Simulation summary

formula, space group, theory, result
iron oxyfluoride, "P21/c, #14", HSE06, magnetic moment per atom 0.00 Bohr magnetons per atom
Fe2BO4, "Fd-3m, #227", r2SCAN+U, magnetic moment per atom 1.29 Bohr magnetons per atom
B3O3N, "R3m, #160", GGA-PBE, theoretical E_gap 3.33 eV
MnSb, P63/mmc, "the learned potential PET-OMATPES, at its own relaxed structure and not DFT's", volume of the structure optimised with an ML potential alone 23.85 Å³ per atom; formation energy from geometry optimization with a machine learning interatomic potential alone -0.079 eV/atom; energy above the hull after geometry optimization with a machine-learning force field alone 246 meV per atom
silicon diphosphide, "I-42m, #121", r2SCAN+rVV10, magnetic moment per atom 0.00 Bohr magnetons per atom
LiAl(CO3)2, "R-3, #148", HSE06, theoretical direct gap E_g^dir 7.46 eV; D_calc 2.92 g/cm^3; decomposition energy (negative if stable) -33 meV per atom
CuScPN3, "Cc, #9", HSE06, average volume per atom 11.2 Å³ per atom
BeCo2O4, Pnma, r2SCAN+U, B_0 252 GPa